DFT results

| Crystal | Symmetry | Case | Theory | Remark | E_f [eV] |
|---|---|---|---|---|---|
| hafnium copper germanide HfCuGe | I4/mmm, #139 | V_Ge^{0}, Ge-rich | DFT-r2SCAN | ends as Cu on Ge's site, 4.5 Å from a vacancy of Cu | 2.88 |
| intermetallic TaNiRuIr | Pmmm, #47 | V_Ir^{0}, Ir-rich | DFT-r2SCAN | ends as Ru on Ir's site, 4.6 Å from a vacancy of Ru | 2.64 |